{"formula": "third saddle point on the path by which HF cleaves the Si–N bond of the silicon nitride model compound Si(NHSiH3)2(NH2)-NHSiH3 in water", "case": "3 further explicit waters, etchant at 1 mol/L, associative path; at this point: H transfer", "xc": "ωB97M-V/SMD//B3LYP-D4", "Si-N Wiberg bond order (bond to the leaving group)": 0.78, "intrinsic atomic orbital charge on the central Si [e]": 1.75, "intrinsic atomic orbital charge on the leaving N [e]": -1.17}
{"formula": "gaseous GeCpMe2", "case": "name: (cyclopentadienyl)dimethylgermanium", "xc": "ωB97M-V//ωB97X-D3(BJ)", "remark": "not checked against measurements", "adiabatic electron affinity [eV]": 1.77}
{"formula": "zinc-blende SiGe", "sg": "F-43m, No. 216", "case": "point defect Co_i, an ordered alloy, charge +1, spin 1, about Td symmetry, nucleus: Si with 4 Ge at 2.40 Å, 4.61 Å from the atom with the most spin, mean of 12 alike", "xc": "DD-PBE0 on HSE06 geometries", "remark": "the isotropic part lacks core polarization", "isotropic ²⁹Si hyperfine coupling a [MHz]": -3.80, "axial ²⁹Si hyperfine coupling b (A∥ = a + 2b) [MHz]": -0.76}
{"formula": "4H-silicon carbide", "case": "point defect Ag_i, 4H polytype, charge 0, spin 1/2, about Cs symmetry, nucleus: Si with 3 C at 1.79 to 1.96 Å, 1 Ag at 2.15 Å and 3 Si at 2.44 to 2.55 Å, with the most spin", "xc": "DD-PBE0 on HSE06 geometries", "remark": "this charge is never the stable one; the isotropic part lacks core polarization", "isotropic ²⁹Si hyperfine coupling a [MHz]": -380, "axial ²⁹Si hyperfine coupling b (A∥ = a + 2b) [MHz]": -43.3}
{"formula": "ZnO (P63mc) with Ti on 1.39% of the Zn sites (5.9×10²⁰ cm⁻³)", "case": "periodic array of neutral dopants, at the undoped r2SCAN lattice, no spin-orbit coupling", "xc": "LAK on r2SCAN geometries", "remark": "the same calculation in HSE06 missed its lab check", "optical effective mass of the electrons [m_e]": 0.481, "unscreened plasma energy [eV]": 1.84}
{"formula": "α-Al2O3", "sg": "R-3c", "case": "Cl on O's site next to Ga on Al's site, charge 0, spin 1/2, about C1 symmetry, nucleus: O with 3 Al at 1.81 to 1.90 Å and 1 Ga at 2.03 Å, 2.03 Å from the atom with the most spin", "xc": "HSE06", "remark": "this charge is never the stable one; the sign means little, as η is near 1", "quadrupole coupling eQVzz/h of ¹⁷O [MHz]": -1.48, "field-gradient asymmetry η": 0.98}
{"formula": "anatase TiO2 (I41/amd) with W at 3.12% of the Ti positions and a dopant density of 9.1 × 10²⁰ /cm³", "case": "neutral dopants arranged periodically, fixed undoped r2SCAN cell, without spin-orbit interaction", "xc": "LAK on r2SCAN geometries", "remark": "not checked against measurements", "Fermi level above the conduction band edge (undoped host with as many electrons in rigid bands) [eV]": 0.437, "density of states at the Fermi level (undoped host with as many electrons in rigid bands) [per eV per cm³]": 8.8e+21}
{"formula": "zircon (ZrSiO4)", "case": "diffusion of interstitial In, path: the lowest for long-range travel along one line, charge +3", "xc": "r2SCAN", "remark": "a rival form or path lies close; not checked against measurements", "migration barrier at a hydrostatic volume change of -1.5% [eV]": 0.210, "migration barrier at a hydrostatic volume change of +1.5% [eV]": 0.210, "migration barrier at -2% biaxial strain in the (001) plane [eV]": 0.658, "migration barrier at -1% strain under uniaxial stress along [100] [eV]": 0.319, "migration barrier at +1% strain under uniaxial stress along [100] [eV]": 0.094}